Calculated properties

- phosphorus impurity in the Σ = 5 (001) twist grain boundary of bcc molybdenum, substitutional solute on the Mo site, 1.01 atoms nm⁻²: PBEsol + Landauer transport (remark: the same calculation in r2SCAN missed its lab check on pure metals' clean boundaries; may not be converged) added area-specific resistance vs. the undoped boundary 0 fΩ m², RA 1.07 fΩ m², average reflection probability R 57.7 %, Landauer–Büttiker conductance per unit area 0.5382 ×10¹⁵ S/m²
- O interstitial at the asymmetric 86° (8 9̄ 1 5)/(4 3̄ 1̄ 1̄5) grain boundary in hcp Ru, ML-potential energy ranking 120 of 143 (1 = lowest energy), solute loading 0.97 atoms per nm²: LAK + Landauer transport (remark: the same calculation in r2SCAN missed its lab check on pure metals' clean boundaries; the solute changed the boundary's structure) added area-specific resistance vs. the undoped boundary 0.040 fΩ m², RA 0.862 fΩ m², electron reflection coefficient R (mean), (8 9̄ 1 5) side incidence 55.7 %, electron reflection coefficient R (mean), (4 3̄ 1̄ 1̄5) side incidence 61.5 %, Landauer–Büttiker conductance per unit area 0.6802 ×10¹⁵ S/m²